Simulation summary

[r2SCAN+rVV10] Hf-Zn compound Hf2Zn (I4/mmm): heat of formation = -0.2 eV per atom
[r2SCAN] nickel aluminum silicide (Ni4Al3Si) (R3), (10-11) surface plane, no spin: surface energy per unit area = 1.9 J/m^2
[HSE06] thallium zinc tin telluride (Tl2ZnSnTe4) (I-42m): computed band gap = 1.0 eV
[r2SCAN] Mn-Fe compound MnFe2 (Cmcm): maximum local magnetic moment = 3.51 μB, μ_0M_s = 0.00 T, magnitude of the spin polarisation of the Fermi-level density of states = 0.00 %, E(lowest non-FM order) − E(FM) = -63 meV per magnetic atom
[r2SCAN] Li2ZnGeS4 (Pc): computed band gap = 3.2 eV; vs observed: band gap = 3.49 eV (β, monoclinic)
[r2SCAN] LaIrO3 (Pnma), interstitial F (remark: may include the filling of a band): binding energy of a single interstitial F atom = 1.14 eV
[r2SCAN] V6GeSi (Pm-3), (221) surface: surface energy per unit area = 2.5 J/m^2
[r2SCAN+rVV10] Lu2SI2 (R-3m): computed band gap = 0.0 eV